First-principles data

At the BEEF-vdW on rev-vdW-DF2 geometries level, an ordered monolayer of the carboxylic acid C13H10O2 (R-COOH → RCOO* + ½ H2, R = biphenyl-4-yl) on adsorbate-free Rh(111) surface (remark: not checked against measurements; a small difference, which magnifies errors) shows a reaction energy per added molecule (on going from 3.22 to 4.02 per nm², negative if favourable) of -1.6 eV and a reaction energy per added molecule (on going from 4.02 to 4.60 per nm², negative if favourable) of 0.0 eV.
According to r2SCAN, an H interstitial near where HfO2 meets the (110) face of GaAs (6.2 Å into the GaAs from interface 2, the lower (110) face of GaAs against HfO2, bonded to 1 As + 1 Ga at charge +1, bonded to 1 Ga at charge -1, Fermi level at the VBM of GaAs, against H2 molecules) (remark: one site in one model; not checked against measurements) has a formation energy (charge 0) of 1.94 eV and a formation energy (charge -1) of 2.14 eV.
According to optB88-vdW//rev-vdW-DF2, the dissociation of adsorbed (CH3)2NNH2 into adsorbed CH3N(CH2)NH2 and H on Cl-precovered Ir(111) (7.8 Cl atoms per nm²) (A = 1.03 nm²) (remark: the same calculation in rev-vdW-DF2 missed its lab check on clean surfaces' barriers; the search may have missed a lower arrangement of the layer; any barrier to entering the layer is left out) has an energy of the transition state relative to the gas-phase reactant of -0.46 eV.
According to r²SCAN with a full core hole, an O atom (neighbours Ga at 1.87 Å (which has 4 O), Ga at 1.93 Å (4 O), Ga at 1.95 Å (5 O); 2.26 Å from the defect) at an O vacancy (charge 0; the missing O was bonded to 1 In and 2 Ga; nearest metals Ga at 1.6 Å, Ga at 2.1 Å, In at 2.2 Å, Ga at 3.0 Å and Ga at 3.3 Å) in amorphous indium-gallium oxide (1:5 In:Ga) (spectral broadening 1 eV, measured ZnO peak used as the energy calibration standard) (remark: such values missed their lab check; a learned potential made the glass) has an onset of the O K-edge absorption (where the cross-section reaches 0.25 Mb) of 532.48 eV, a centroid of the O K-edge absorption (over 528 to 548 eV) of 538.97 eV, a peak energy of the O K-edge absorption (1st of 2 peaks) of 534.6 eV and a peak energy of the O K-edge absorption (2nd of 2 peaks) of 540.2 eV.
At the r2SCAN level, H_i defect in amorphous In-Ga-Mg oxide, cation ratio In:Ga:Mg = 1:1:1 (simulation cell of 154 atoms, sample ID 1) (remark: a learned potential made the glass; not checked against measurements) shows a mean energy over all O sites, relative to the most stable form found (charge +1) of 0.86 eV and a standard deviation of the energy over all O sites (charge +1) of 0.42 eV.
At the HSE06 ΔSCF on r²SCAN+rVV10 geometries level, a surface Al atom (bonded to 3 O, and to C of the adsorbate; level with the adsorbate-free surface's top heavy atom) beside intact adsorbed InMe3 on pristine am-Al2O3 surface (at a coverage of 0.90/nm²) (remark: its lab check passed, but had no case like this; one small patch, and a learned potential made the glass; partly dissociated, with a bond stretched by over 18%; its calibration, in a metal, may not carry over; at best metastable, as a reacted form is lower) shows a core-level Al 2p3/2 binding energy (from the vacuum level of the adsorbate-free surface, calibrated to one measured line) of 78.74 eV.
According to r2SCAN, a Ta atom (bonded to 6 N at 2.13 to 2.30 Å; 4.4 Å into the electrode from the electrode's outer plane) in a stack of amorphous Al2O3 capacitor with TaN(001) electrodes (remark: one small model of the interface; the stack has a lower, rebuilt form) has a Bader charge of Ta (ground state) of 1.96 e.
According to rev-vdW-DF2, MoH2Cp2* → MoH2(Cp)* + (Cp)* on Mo(110) at an O precoverage of 6.8 nm⁻² (A = 1.75 nm²) (remark: this method missed its lab check on clean surfaces' barriers; an adsorbate's ring lies on the surface, and has nearly left its metal) has an activation barrier from the adsorbed reactant of 0.30 eV.
At the r2SCAN level, polar orthorhombic (Pca21) HfO2 with Sc on 6.25% of the cation sites and Mo on 3.12% of the cation sites (stress-free, one quasi-random Hf29Sc2MoO64 cell) (remark: not checked against measurements) shows a mean optical permittivity of 4.84.
According to LDA, a bilayer of α-In2Se3-type In2S3 (fourfold side down) on α-In2Se3-type In2S3 (fourfold side up) in AcBbA AbBcA stacking (at -4% biaxial strain, sites lettered from the bottom, anions in capitals) (remark: not checked against measurements; a layer's own planes slip at some shifts, so it may keep its form only by symmetry) has an energy relative to AcBbA BcCaB stacking of 60.49 meV per unit cell and an interlayer spacing between the facing atomic planes of 3.613 Å.
According to r2SCAN, BAs (F-43m) with S on 3.12% of the As sites (1.1×10²¹ cm⁻³) (periodic array of neutral dopants, at the undoped r2SCAN lattice, no spin-orbit coupling) (remark: the same calculation in HSE06 missed its lab check) has a calculated change in the band gap on doping (between the host-like band edges) of -0.021 eV.
According to ωB97X-D3(BJ), gaseous WO2(OtBu)2⁺ (doublet, cation of: bis(tert-butoxo)dioxotungsten) has a zero-point energy of 7.037 eV.
According to ωB97X-D3(BJ), the gas-phase abstraction Rh(MeCp)(chd) + O → Rh(cyclo[C(CH2)CHCHCHCH])(chd) + OH (chd: 1,3-cyclohexadiene) has a Hirshfeld charge on the Rh in the first product of 0.33 e, a O-H distance (new bond in the second product) of 0.98 Å, a O-H Mayer bond order (new bond in the second product) of 0.99 and a Hirshfeld charge on the O in the second product of -0.17 e.
According to r²SCAN+rVV10, the etch step (*O)3Si(OH) + HF(g) + NH3(g) → (*O)2SiF(OH) + *OH + NH3(g) (HF breaking the Si-O back bond, with NH3 as the proton's relay) on α-cristobalite SiO2(101) with 4.9 single Si-OH groups per nm² (cell area 1.63 nm²) (remark: this method missed its lab check on barriers; a barrierless path may exist; a higher saddle may lie on the way; the saddle covers only a later part of the step) has a transition-state energy (relative to the separated reactants) of -0.72 eV.
According to HISS, an aluminum–lithium defect pair (AlGa–LiZn) in indium gallium zinc oxide InGaZnO4 in P2/m, monoclinic (cation-ordered structure, total magnetic moment 1 μB for q = 0 and 0 μB for q = -1) (remark: the pair isn't bound at some charges; such values missed their lab check) has an effective phonon energy (charge 0, along the 0/-1 configuration coordinate) of 34 meV, a relaxation energy (charge -1, from the geometry of charge 0) of 1.47 eV, a Huang Rhys factor (charge -1, from the geometry of charge 0) of 34, an effective phonon energy (charge -1, along the 0/-1 configuration coordinate) of 39 meV and an emission width at 0 K (electron capture at charge 0) of 0.59 eV.
According to rev-vdW-DF2 with HSE06 band edges, Sc on Cd's site in wurtzite CdSe in P63mc (with the pure elements as reservoirs) (remark: not checked against measurements) has a formation energy with Fermi level in mid gap of -2.50 eV and a most stable charge with Fermi level in mid gap of 1 e.
According to PBEsol on r²SCAN geometries, a single interstitial Rh atom in a-Ge2As3Se5 (charge state +1, EF at midgap, averaged over the lowest-energy site of each cell) (remark: not checked against measurements; a learned potential made the glass; the guest binds to a flaw of the glass in some cells) has a solution energy (against bulk Rh) of -0.22 eV and a solution energy (against a free Rh atom) of -6.89 eV.
At the PBEsol level, the band of the antisymmetric N-H stretch of hydrogen-bonded NH2 bonded to Hf and Si (one mode per cell) at the reacting site before the step N-HfCl3* + N2H4 → N-HfCl2(NHNH2)* + HCl (earlier: HfCl4 binds at N-H and loses Cl as HCl) on β-Si3N4(0001) with NH2 and NH coverages of 6.0 and 6.0 nm⁻² (simulation cell of 1.5 nm²) (remark: not checked against measurements) shows an infrared intensity (per cell, field normal to the surface) of 43 km/mol.
According to harmonic transition-state theory on rev-vdW-DF2, *Si2H6 + *F → *SiH3SiH2 + *HF on tetragonal WSi2(112), Si-terminated, with 14.5 F/nm² preadsorbed (A = 1.24 nm²) (remark: this method missed its lab check on clean surfaces' barriers; the surface itself rearranges; the layer rearranges into a lower form than its reference; the layer has a lower arrangement that the search missed; the layer rearranges into a higher form than its reference, and a lower one may exist; may include a further rebuilding of the surface) has a log10 of the forward rate constant in s⁻¹ (200 °C, per site at unit coverages) of -13.3, a log10 of the forward rate constant in s⁻¹ (300 °C, per site at unit coverages) of -8.9 and a log10 of the forward rate constant in s⁻¹ (400 °C, per site at unit coverages) of -5.9.
According to optB88-vdW on rev-vdW-DF2 geometries, an ordered monolayer of the phosphonic acid C6H7O3P (R-PO(OH)2 → RPO3H* + H*, R = phenyl, H* on a surface anion) on bare tetragonal SrTiO3(001), SrO-ended (surface density 3.3 molecules per nm², 1 in each cell) (remark: not checked against measurements; protons moved, so the layer isn't quite the equation's product) has a reaction energy per molecule (from the uncoated surface and the gas, negative if favourable) of -3.37 eV.
According to HSE06, In substituting for Hf near the a-HfO2/a-InGa3Zn2O8 interface (d = 1.8 Å from interface 1 into a-HfO2, local coordination 6 × O) (remark: one site in one model; involves a charge at which the stack's own anions bond to each other; this method missed its lab check) has an effective correlation energy U (charge 0) of -0.69 eV.
According to HSE06 on r²SCAN geometries, a Ga atom (bonded to 4 O; 2.53 Å from the defect) at interstitial H (charge -1; as H on metal; nearest metals Ga at 1.7 Å, Zn at 1.9 Å, Ga at 2.5 Å, Ga at 2.6 Å and Ga at 3.2 Å) in amorphous In-Ga-Zn oxide (In:Ga:Zn = 1:4:1) (remark: such values missed their lab check; a learned potential made the glass; usually not the lowest form at this charge) has a quadrupole coupling C_Q of ⁷¹Ga of -25.2 MHz.
According to r2SCAN, a Ga atom (with a share of the trapped electrons; neighbours O at 1.86, 1.87 and 1.92 Å; nearest metal Ga at 2.43 Å; 1.75 Å from the defect) at an O vacancy (charge 0; the missing O was bonded to 2 Ga and 1 Zn; nearest metals Ga at 1.4 Å, Ga at 1.7 Å, Zn at 2.3 Å, Ga at 3.1 Å and Ga at 3.1 Å) in amorphous gallium-zinc oxide (2:1 Ga:Zn) (remark: a learned potential made the glass) has a gain of s electrons in the atom's sphere (relative to the same atom without the defect) of 0.07.
At the PW6B95-D3(BJ)//ωB97X-D3(BJ) level, the exchange reaction RhF6(g) + TiCl4(g) → RhClF5(g) + TiCl3F(g) (remark: not checked against measurements; the saddle lies below the separated products) shows an activation enthalpy at 298 K (from separated reactants, quartet path) of -69.1 kJ/mol.